Computed values

HSE06 on r²SCAN+rVV10 geometries run on vacuum-separated HfO₂ (001) slab containing 2 cation planes and constructed from the tetragonal structure (space group P42/nmc), indexed on a 3.6 × 3.6 × 5.2 Å cell, in-plane lattice relaxed, with areas as cut, bare, held to its symmetry (remark: not checked against measurements) finished: parent bulk phase energy with the monoclinic (P21/c) bulk set to zero = 154.7 meV per cation
PBEsol on r²SCAN+rVV10 geometries run on a free-standing (100) film of 4 cation layers cut from tetragonal (P42/nmc) Hf0.5Zr0.5O2, indexed on a 3.6 × 3.6 × 5.2 Å cell, Hf and Zr in alternate planes, bare (remark: not checked against measurements) finished: parent bulk phase energy with the monoclinic (P21/c) bulk set to zero = 106.7 meV per cation
r²SCAN on r²SCAN+rVV10 geometries run on vacuum-separated ZrO₂ (112) slab containing 8 cation planes and constructed from the tetragonal structure (space group P42/nmc), indexed on a 3.6 × 3.6 × 5.2 Å cell, with 3 H2O taken up on each face per 37 Å² cell (remark: not checked against measurements) finished: parent bulk phase energy with the monoclinic (P21/c) bulk set to zero = 79.8 meV per cation